1. ClO2 (Pbca): DFT-HSE06 calculated least direct gap 1.46 eV, calculated band gap with spin-orbit coupling 1.46 eV
2. monoclinic NaSnVO5 (C2/c): DFT-HSE06 calculated least direct gap 3.82 eV, calculated band gap with spin-orbit coupling 3.83 eV, calculated least direct gap with spin-orbit coupling 3.83 eV
3. monoclinic ZnGa2Se2S2 (C2): DFT-HSE06 calculated least direct gap 2.85 eV, calculated band gap with spin-orbit coupling 2.80 eV
4. tetragonal InPO4 (I4_1/amd): DFT-r2SCAN calculated least direct gap 3.98 eV
5. rhombohedral TaHSeS (R3m): DFT-HSE06 calculated least direct gap 2.78 eV, calculated band gap with spin-orbit coupling 2.29 eV, calculated least direct gap with spin-orbit coupling 2.67 eV
6. trigonal CeMoF6 (P312): r²SCAN+U calculated least direct gap 2.23 eV
7. orthorhombic FrCoO2 (Cmcm): DFT-HSE06 calculated least direct gap 3.82 eV, calculated band gap with spin-orbit coupling 3.75 eV
8. triclinic Ta2Se3S6 (P-1): DFT-HSE06 calculated least direct gap 1.39 eV, calculated band gap with spin-orbit coupling 1.22 eV, calculated least direct gap with spin-orbit coupling 1.38 eV
9. monoclinic C7H8BrNO2S (P2_1/c): DFT-HSE06 calculated least direct gap 4.82 eV, calculated band gap with spin-orbit coupling 4.80 eV
10. LaYMo2O8 (I-4): DFT-HSE06 calculated least direct gap 1.80 eV
11. Zn2V3O8 (C2/m): DFT-HSE06 calculated least direct gap 2.59 eV
12. monoclinic Sr2In2O5 (C2/m): GW (G0W0@r²SCAN) calculated least direct gap 3.84 eV, quasiparticle weight at valence top 0.76, quasiparticle weight at conduction bottom 0.83, calculated band gap with spin-orbit coupling 3.46 eV, calculated least direct gap with spin-orbit coupling 3.84 eV
13. hexagonal RaMn(CO3)F2 (P6_3/m): DFT-HSE06 calculated least direct gap 5.55 eV, calculated band gap with spin-orbit coupling 5.50 eV
14. monoclinic Y2Mn3Sb3O14 (C2/m): DFT-HSE06 calculated least direct gap 2.98 eV, calculated band gap with spin-orbit coupling 2.81 eV
15. hexagonal Zn4In2O7 (P6_3/mmc): DFT-HSE06 calculated least direct gap 2.27 eV, calculated band gap with spin-orbit coupling 2.26 eV
16. monoclinic Rb4Au2IBr (P2/m): DFT-HSE06 calculated least direct gap 3.39 eV, calculated band gap with spin-orbit coupling 3.34 eV, calculated least direct gap with spin-orbit coupling 3.34 eV
17. Zn3V2Si4O14 (C2/c): DFT-HSE06 calculated least direct gap 3.12 eV
18. monoclinic AgZnNiF6 (C2/c): DFT-HSE06 calculated least direct gap 2.19 eV
19. orthorhombic AgMnO2 (Cmcm): r²SCAN+U calculated least direct gap 1.14 eV
20. monoclinic K3LiU2S6 (C2/m): DFT-HSE06 calculated least direct gap 2.39 eV
21. In2NpCl6 (P42/mnm): DFT-HSE06 calculated least direct gap 1.81 eV
22. Ti(NO3)4 (P21/c): r²SCAN+rVV10 calculated least direct gap 3.34 eV
23. KEu(SO4)2 (P-1): DFT-HSE06 calculated least direct gap 2.78 eV
24. TlAg2CrF8 (P2/m): r²SCAN+U calculated least direct gap 0.79 eV, calculated band gap with spin-orbit coupling 0.77 eV